Calculated properties

MoSi2O7 (Pnc2) was studied in r2SCAN+rVV10, where its mass density equals 3.16 g/cm³, its decomposition energy (negative if stable) equals 54 meV/atom and its cohesion energy equals 6.17 eV/atom.
Within DFT-r2SCAN, Be4SiN4 (Pmm2) is found to have a G of 199 GPa and a Young's modulus E of 465 GPa.